Simulation summary

Task: estimate the DFT (LDA) result for ordered Hf0.5Zr0.5WSi2 [Pm].
Answer: density of states within about 0.4 eV of the Fermi level 0.509 states/eV per atom

Task: estimate the r2SCAN+D3(BJ) result for HfSn2SSe5 [Cm].
Answer: lattice constant a 13.93 Å, lattice constant b 3.766 Å, lattice constant c 9.159 Å, density 6.055 g/cm³, mean distance to the nearest neighbour 2.649 Å and β of the conventional cell 105.8 °